formula	symmetry	system	functional	remark	E_vac − EF [eV]	experiment
ZrTiGe2Si2	F222	(110) surface, 6.5 Å film	r2SCAN+rVV10	-	4.39	-
NaMnP	P4/nmm	(100) surface, 7.5 Å film	DFT (LDA)	-	3.14	-
CuAl	R-3m, No. 166	(11-20) face, 8.2 Å slab	DFT (LDA)	-	4.45	-
NbTaAsP	Pc, No. 7	(010) face, 14.3 Å slab	DFT-PBEsol	-	4.22	-
Co2CaAs2	I4/mmm, No. 139	(101) face, 3.7 Å slab	DFT-r2SCAN	doubtful	4.69	-
Cr	-	slab cut parallel to the (001) plane, ~10 Å thick, outermost Cr replaced by Ni	DFT-r2SCAN	doubtful	4.18	-
InCu2La	-	slab cut parallel to the (110) plane, around 7 Å in thickness	revPBE	-	2.71	-
NbHfSe4	-	Br_Se (next to 1 Hf and 2 Nb) in a sheet, 12.5% Br-doped	DFT-r2SCAN	doubtful: the cells may differ in a second way, such as a distortion that only some of them made, so their differences needn't come from the stated change	5.27	-
SnCuAg2	P21/m, No. 11	(010) face, 6.8 Å slab	DFT-PBE	-	4.42	-
AlN	-	neutral V_N in a sheet, 32-atom simulation cell	optB88-vdW	-	2.65	-
WC-type NbN	-	(11-20) face, 5.8 Å slab	PW91	-	3.62	NbN (phase not stated): work function = 3.92 eV
ZrTaN	P4/nmm, No. 129	(100) face, 7.7 Å slab	DFT-PBEsol	-	3.88	-